Computed values

compound, space group, case, measured, theory, remark, result
Ni1 Pt2 Si4 Ti1, Pm, (010)-plane biaxial strain: +2.4%, -, GGA-PBE, -, atomic volume 15.0 A^3/atom
ordered W0.5Mo0.5S2, -, "2D sheet, +1.5% in-plane biaxial strain", -, GGA-PBEsol, -, total energy per atom referenced to zero strain 6.542 meV per atom; mean normal membrane stress (tension positive) 2.538 N/m
Hf1 O6 V2, C222, (100)-plane biaxial strain: -2%, -, SevenNet-l3i5 (machine-learned potential), -, total energy per atom referenced to zero strain 2.821 meV per atom; average in-plane stress (tensile positive) -1.050 GPa
C1 Si3, P3m1, -, -, GGA-PBEsol, -, DOS within ~0.2 eV of EF 0.224 states/eV per atom; mean magnitude of the group velocity on the Fermi surface 5.120 10⁵ m/s
Al6 Ta1 Ti2, C222, -, -, SCAN, -, DOS within ~0.2 eV of EF 1.037 states/eV per atom
ordered Cd0.5Zn0.5Te, R3m, (0001)-plane biaxial strain: -1.2%, -, HSE06@PBE, -, calculated min. direct gap 1.345 eV
Na2MoO4, Fd-3m, +2% biaxial strain in the (001) plane, "unstrained Na2MoO4 (cubic, H1_1 type, Fd-3m): density = 3.6 g/cm³", r2SCAN meta-GGA, -, theoretical density 3.567 g cm⁻³; nearest-neighbor distance averaged over all atoms 1.942 angstrom; d_min(Mo–first shell) 1.776 angstrom; maximum distance from Mo to its first-shell neighbors 1.776 angstrom; strain perpendicular to the (001) plane -1.103 %
Ag3 Cd2 Zr3, Pmm2, -, -, PET-OMat-S (machine-learned potential), -, formation energy 0.04 eV per atom
2H-BaMnO3, P63/mmc, "AFM, alternating (0001) planes", -, WC, doubtful: it includes the strain energy of another functional's geometry, energy relative to the FM-initialized state -271.0 meV per Mn atom
ordered Ga0.5Al0.5Sb, Pm, "under uniaxial strain of +1.6% in the [010] direction, other dimensions fixed", -, GGA-PBEsol, doubtful: the gap is so narrow that the bands may be inverted, hole effective mass mh* harmonically averaged over directions 0.063 m_0
L21 Co2FeIn, -, -, -, revPBE, -, magnetization M 1.31 μB per atom
WPb2, P6222, -, -, PET-OMAD-S (machine-learned potential), -, formation energy 1.04 eV per atom